Computed values

HSE06 run on NbCl₅ (niobium chloride) (P2₁/c) finished: theoretical bandgap energy = 3.3 eV [experiment: NbCl5 (C2/m): band gap = 2.7 eV]
mBJ run on hexagonal CNa₂O₃ finished: theoretical bandgap energy = 7.4 eV